a learned potential, on slabs that it relaxed and DFT didn't predicts that D022 VPd3 has a weighted surface energy ⟨γ⟩ from the Wulff construction (slabs optimised with an ML potential, not with DFT) of 2.36 J/m2, a surface area share of the dominant form in the equilibrium morphology (slabs relaxed by ML potential, not DFT) of 46.5 %, an equilibrium crystal shape (ECS) flatness (slabs relaxed by ML potential, not DFT) of 1.02, an elongation of the equilibrium crystal shape from slabs relaxed with a machine-learned potential rather than DFT of 1 and a sphericity Ψ of the Wulff construction from slabs optimized with a machine-learned interatomic potential and not with DFT of 0.96.
a learned potential, on slabs that it relaxed and DFT didn't gives BaLa5Se8 (I-4) (face: (0 0 1)) a weighted surface energy ⟨γ⟩ from the Wulff construction (slabs optimised with an ML potential, not with DFT) of 0.82 J/m2, a surface area share of the dominant form in the equilibrium morphology (slabs relaxed by ML potential, not DFT) of 14 %, an equilibrium crystal shape (ECS) flatness (slabs relaxed by ML potential, not DFT) of 1, an elongation of the equilibrium crystal shape from slabs relaxed with a machine-learned potential rather than DFT of 1.01, a sphericity Ψ of the Wulff construction from slabs optimized with a machine-learned interatomic potential and not with DFT of 0.98 and an A({001})/A_total in the Wulff construction (slabs relaxed by MLIP only, not DFT) of 5.4 %.
a learned potential, on slabs that it relaxed and DFT didn't gives tetragonal Ba2HfO4 (#139) (face: (1 0 0)) a weighted surface energy ⟨γ⟩ from the Wulff construction (slabs optimised with an ML potential, not with DFT) of 0.99 J/m2, a surface area share of the dominant form in the equilibrium morphology (slabs relaxed by ML potential, not DFT) of 43 %, an equilibrium crystal shape (ECS) flatness (slabs relaxed by ML potential, not DFT) of 1.506, an elongation of the equilibrium crystal shape from slabs relaxed with a machine-learned potential rather than DFT of 1, a sphericity Ψ of the Wulff construction from slabs optimized with a machine-learned interatomic potential and not with DFT of 0.86 and an A({100})/A_total in the Wulff construction (slabs relaxed by MLIP only, not DFT) of 14 %.
a learned potential, on slabs that it relaxed and DFT didn't gives Mg2ZnTe3 (Cc) a weighted surface energy ⟨γ⟩ from the Wulff construction (slabs optimised with an ML potential, not with DFT) of 0.45 J/m2, a surface area share of the dominant form in the equilibrium morphology (slabs relaxed by ML potential, not DFT) of 33 %, an equilibrium crystal shape (ECS) flatness (slabs relaxed by ML potential, not DFT) of 1.03, an elongation of the equilibrium crystal shape from slabs relaxed with a machine-learned potential rather than DFT of 1.002 and a sphericity Ψ of the Wulff construction from slabs optimized with a machine-learned interatomic potential and not with DFT of 0.90.
a learned potential, on slabs that it relaxed and DFT didn't gives Sc5Hf5Ge6 (Amm2) a weighted surface energy ⟨γ⟩ from the Wulff construction (slabs optimised with an ML potential, not with DFT) of 1.90 J/m2, a surface area share of the dominant form in the equilibrium morphology (slabs relaxed by ML potential, not DFT) of 20 %, an equilibrium crystal shape (ECS) flatness (slabs relaxed by ML potential, not DFT) of 1.099, an elongation of the equilibrium crystal shape from slabs relaxed with a machine-learned potential rather than DFT of 1 and a sphericity Ψ of the Wulff construction from slabs optimized with a machine-learned interatomic potential and not with DFT of 0.97.
a learned potential, on slabs that it relaxed and DFT didn't gives rhombohedral BiAlO3 a weighted surface energy ⟨γ⟩ from the Wulff construction (slabs optimised with an ML potential, not with DFT) of 1.19 J/m2, a surface area share of the dominant form in the equilibrium morphology (slabs relaxed by ML potential, not DFT) of 65 %, an equilibrium crystal shape (ECS) flatness (slabs relaxed by ML potential, not DFT) of 1, an elongation of the equilibrium crystal shape from slabs relaxed with a machine-learned potential rather than DFT of 1.05 and a sphericity Ψ of the Wulff construction from slabs optimized with a machine-learned interatomic potential and not with DFT of 0.90.
a learned potential, on slabs that it relaxed and DFT didn't predicts that rhombohedral Sr6La2Al5Ta3O24 (#166) has a weighted surface energy ⟨γ⟩ from the Wulff construction (slabs optimised with an ML potential, not with DFT) of 1.73 J/m2, a surface area share of the dominant form in the equilibrium morphology (slabs relaxed by ML potential, not DFT) of 30 %, an equilibrium crystal shape (ECS) flatness (slabs relaxed by ML potential, not DFT) of 1, an elongation of the equilibrium crystal shape from slabs relaxed with a machine-learned potential rather than DFT of 1.17 and a sphericity Ψ of the Wulff construction from slabs optimized with a machine-learned interatomic potential and not with DFT of 0.95.
a learned potential, on slabs that it relaxed and DFT didn't predicts that monoclinic cadmium metagermanate (CdGeO3) (#15) has a weighted surface energy ⟨γ⟩ from the Wulff construction (slabs optimised with an ML potential, not with DFT) of 0.94 J/m2, a surface area share of the dominant form in the equilibrium morphology (slabs relaxed by ML potential, not DFT) of 47 %, an equilibrium crystal shape (ECS) flatness (slabs relaxed by ML potential, not DFT) of 1.2, an elongation of the equilibrium crystal shape from slabs relaxed with a machine-learned potential rather than DFT of 1.28 and a sphericity Ψ of the Wulff construction from slabs optimized with a machine-learned interatomic potential and not with DFT of 0.89.
a learned potential, on slabs that it relaxed and DFT didn't predicts that orthorhombic NbGaGe (#63) has a weighted surface energy ⟨γ⟩ from the Wulff construction (slabs optimised with an ML potential, not with DFT) of 1.70 J/m2, a surface area share of the dominant form in the equilibrium morphology (slabs relaxed by ML potential, not DFT) of 28 %, an equilibrium crystal shape (ECS) flatness (slabs relaxed by ML potential, not DFT) of 1.083, an elongation of the equilibrium crystal shape from slabs relaxed with a machine-learned potential rather than DFT of 1.09 and a sphericity Ψ of the Wulff construction from slabs optimized with a machine-learned interatomic potential and not with DFT of 0.94.
a learned potential, on slabs that it relaxed and DFT didn't predicts that hexagonal Zr3Nb2Ge3 (#193) has a weighted surface energy ⟨γ⟩ from the Wulff construction (slabs optimised with an ML potential, not with DFT) of 2.28 J/m2, a surface area share of the dominant form in the equilibrium morphology (slabs relaxed by ML potential, not DFT) of 38 %, an equilibrium crystal shape (ECS) flatness (slabs relaxed by ML potential, not DFT) of 1.03, an elongation of the equilibrium crystal shape from slabs relaxed with a machine-learned potential rather than DFT of 1 and a sphericity Ψ of the Wulff construction from slabs optimized with a machine-learned interatomic potential and not with DFT of 0.96.
a learned potential, on slabs that it relaxed and DFT didn't gives full-Heusler Ni2ZrIn a weighted surface energy ⟨γ⟩ from the Wulff construction (slabs optimised with an ML potential, not with DFT) of 1.95 J/m2, a surface area share of the dominant form in the equilibrium morphology (slabs relaxed by ML potential, not DFT) of 80.7 %, an equilibrium crystal shape (ECS) flatness (slabs relaxed by ML potential, not DFT) of 1, an elongation of the equilibrium crystal shape from slabs relaxed with a machine-learned potential rather than DFT of 1 and a sphericity Ψ of the Wulff construction from slabs optimized with a machine-learned interatomic potential and not with DFT of 0.94.
a learned potential, on slabs that it relaxed and DFT didn't gives orthorhombic ordered CuTe0.25S0.75 (#31) a weighted surface energy ⟨γ⟩ from the Wulff construction (slabs optimised with an ML potential, not with DFT) of 0.43 J/m2, a surface area share of the dominant form in the equilibrium morphology (slabs relaxed by ML potential, not DFT) of 23 %, an equilibrium crystal shape (ECS) flatness (slabs relaxed by ML potential, not DFT) of 1.066, an elongation of the equilibrium crystal shape from slabs relaxed with a machine-learned potential rather than DFT of 1.01 and a sphericity Ψ of the Wulff construction from slabs optimized with a machine-learned interatomic potential and not with DFT of 0.96.
a learned potential, on slabs that it relaxed and DFT didn't predicts that Ag2CdGeTe3Se (P1) has a weighted surface energy ⟨γ⟩ from the Wulff construction (slabs optimised with an ML potential, not with DFT) of 0.46 J/m2, a surface area share of the dominant form in the equilibrium morphology (slabs relaxed by ML potential, not DFT) of 12 %, an equilibrium crystal shape (ECS) flatness (slabs relaxed by ML potential, not DFT) of 1.025, an elongation of the equilibrium crystal shape from slabs relaxed with a machine-learned potential rather than DFT of 1.05 and a sphericity Ψ of the Wulff construction from slabs optimized with a machine-learned interatomic potential and not with DFT of 0.95.
a learned potential, on slabs that it relaxed and DFT didn't predicts that stannite-type Cu2ZnSiTe4 has a weighted surface energy ⟨γ⟩ from the Wulff construction (slabs optimised with an ML potential, not with DFT) of 0.54 J/m2, a surface area share of the dominant form in the equilibrium morphology (slabs relaxed by ML potential, not DFT) of 34 %, an equilibrium crystal shape (ECS) flatness (slabs relaxed by ML potential, not DFT) of 1.2, an elongation of the equilibrium crystal shape from slabs relaxed with a machine-learned potential rather than DFT of 1 and a sphericity Ψ of the Wulff construction from slabs optimized with a machine-learned interatomic potential and not with DFT of 0.951.
a learned potential, on slabs that it relaxed and DFT didn't predicts that Rb6Co2O7 (P21/c) has a weighted surface energy ⟨γ⟩ from the Wulff construction (slabs optimised with an ML potential, not with DFT) of 0.41 J/m2, a surface area share of the dominant form in the equilibrium morphology (slabs relaxed by ML potential, not DFT) of 27 %, an equilibrium crystal shape (ECS) flatness (slabs relaxed by ML potential, not DFT) of 1.18, an elongation of the equilibrium crystal shape from slabs relaxed with a machine-learned potential rather than DFT of 1.06 and a sphericity Ψ of the Wulff construction from slabs optimized with a machine-learned interatomic potential and not with DFT of 0.93.
a learned potential, on slabs that it relaxed and DFT didn't gives monoclinic FeCo6Ga3 (#11) a weighted surface energy ⟨γ⟩ from the Wulff construction (slabs optimised with an ML potential, not with DFT) of 2.21 J/m2, a surface area share of the dominant form in the equilibrium morphology (slabs relaxed by ML potential, not DFT) of 19 %, an equilibrium crystal shape (ECS) flatness (slabs relaxed by ML potential, not DFT) of 1.022, an elongation of the equilibrium crystal shape from slabs relaxed with a machine-learned potential rather than DFT of 1 and a sphericity Ψ of the Wulff construction from slabs optimized with a machine-learned interatomic potential and not with DFT of 0.95.
a learned potential, on slabs that it relaxed and DFT didn't predicts that tetragonal TlNi2S2 (#139) has a weighted surface energy ⟨γ⟩ from the Wulff construction (slabs optimised with an ML potential, not with DFT) of 0.51 J/m2, a surface area share of the dominant form in the equilibrium morphology (slabs relaxed by ML potential, not DFT) of 46 %, an equilibrium crystal shape (ECS) flatness (slabs relaxed by ML potential, not DFT) of 1.54, an elongation of the equilibrium crystal shape from slabs relaxed with a machine-learned potential rather than DFT of 1 and a sphericity Ψ of the Wulff construction from slabs optimized with a machine-learned interatomic potential and not with DFT of 0.91.
a learned potential, on slabs that it relaxed and DFT didn't predicts that La3Re2O10 (C2/m) has a weighted surface energy ⟨γ⟩ from the Wulff construction (slabs optimised with an ML potential, not with DFT) of 1.05 J/m2, a surface area share of the dominant form in the equilibrium morphology (slabs relaxed by ML potential, not DFT) of 30 %, an equilibrium crystal shape (ECS) flatness (slabs relaxed by ML potential, not DFT) of 1.238, an elongation of the equilibrium crystal shape from slabs relaxed with a machine-learned potential rather than DFT of 1.12 and a sphericity Ψ of the Wulff construction from slabs optimized with a machine-learned interatomic potential and not with DFT of 0.93.
a learned potential, on slabs that it relaxed and DFT didn't predicts that La3B2N4 (Immm) has a weighted surface energy ⟨γ⟩ from the Wulff construction (slabs optimised with an ML potential, not with DFT) of 1.47 J/m2, a surface area share of the dominant form in the equilibrium morphology (slabs relaxed by ML potential, not DFT) of 37 %, an equilibrium crystal shape (ECS) flatness (slabs relaxed by ML potential, not DFT) of 1.09, an elongation of the equilibrium crystal shape from slabs relaxed with a machine-learned potential rather than DFT of 1.19 and a sphericity Ψ of the Wulff construction from slabs optimized with a machine-learned interatomic potential and not with DFT of 0.94.
a learned potential, on slabs that it relaxed and DFT didn't predicts that α-strontium metasilicate has a weighted surface energy ⟨γ⟩ from the Wulff construction (slabs optimised with an ML potential, not with DFT) of 0.95 J/m2, a surface area share of the dominant form in the equilibrium morphology (slabs relaxed by ML potential, not DFT) of 25 %, an equilibrium crystal shape (ECS) flatness (slabs relaxed by ML potential, not DFT) of 1.09, an elongation of the equilibrium crystal shape from slabs relaxed with a machine-learned potential rather than DFT of 1.356 and a sphericity Ψ of the Wulff construction from slabs optimized with a machine-learned interatomic potential and not with DFT of 0.91.
a learned potential, on slabs that it relaxed and DFT didn't predicts that HfNiGa (P-62m) has a weighted surface energy ⟨γ⟩ from the Wulff construction (slabs optimised with an ML potential, not with DFT) of 2.25 J/m2, a surface area share of the dominant form in the equilibrium morphology (slabs relaxed by ML potential, not DFT) of 51 %, an equilibrium crystal shape (ECS) flatness (slabs relaxed by ML potential, not DFT) of 1.082, an elongation of the equilibrium crystal shape from slabs relaxed with a machine-learned potential rather than DFT of 1 and a sphericity Ψ of the Wulff construction from slabs optimized with a machine-learned interatomic potential and not with DFT of 0.97.
a learned potential, on slabs that it relaxed and DFT didn't predicts that monoclinic Fe2P5O16 (#13) has a weighted surface energy ⟨γ⟩ from the Wulff construction (slabs optimised with an ML potential, not with DFT) of 0.60 J/m2, a surface area share of the dominant form in the equilibrium morphology (slabs relaxed by ML potential, not DFT) of 38 %, an equilibrium crystal shape (ECS) flatness (slabs relaxed by ML potential, not DFT) of 1.18, an elongation of the equilibrium crystal shape from slabs relaxed with a machine-learned potential rather than DFT of 1.08 and a sphericity Ψ of the Wulff construction from slabs optimized with a machine-learned interatomic potential and not with DFT of 0.89.
a learned potential, on slabs that it relaxed and DFT didn't gives orthorhombic Zr4InC2 (#63) a weighted surface energy ⟨γ⟩ from the Wulff construction (slabs optimised with an ML potential, not with DFT) of 2.08 J/m2, a surface area share of the dominant form in the equilibrium morphology (slabs relaxed by ML potential, not DFT) of 33 %, an equilibrium crystal shape (ECS) flatness (slabs relaxed by ML potential, not DFT) of 1.017, an elongation of the equilibrium crystal shape from slabs relaxed with a machine-learned potential rather than DFT of 1.03 and a sphericity Ψ of the Wulff construction from slabs optimized with a machine-learned interatomic potential and not with DFT of 0.93.
a learned potential, on slabs that it relaxed and DFT didn't predicts that Ba2Mg3F10 (C2/m) has a weighted surface energy ⟨γ⟩ from the Wulff construction (slabs optimised with an ML potential, not with DFT) of 0.76 J/m2, a surface area share of the dominant form in the equilibrium morphology (slabs relaxed by ML potential, not DFT) of 19 %, an equilibrium crystal shape (ECS) flatness (slabs relaxed by ML potential, not DFT) of 1.13, an elongation of the equilibrium crystal shape from slabs relaxed with a machine-learned potential rather than DFT of 1.074 and a sphericity Ψ of the Wulff construction from slabs optimized with a machine-learned interatomic potential and not with DFT of 0.96.
a learned potential, on slabs that it relaxed and DFT didn't predicts that Ag2InTe3 (Cc) has a weighted surface energy ⟨γ⟩ from the Wulff construction (slabs optimised with an ML potential, not with DFT) of 0.32 J/m2, a surface area share of the dominant form in the equilibrium morphology (slabs relaxed by ML potential, not DFT) of 21 %, an equilibrium crystal shape (ECS) flatness (slabs relaxed by ML potential, not DFT) of 1.221, an elongation of the equilibrium crystal shape from slabs relaxed with a machine-learned potential rather than DFT of 1.01 and a sphericity Ψ of the Wulff construction from slabs optimized with a machine-learned interatomic potential and not with DFT of 0.93.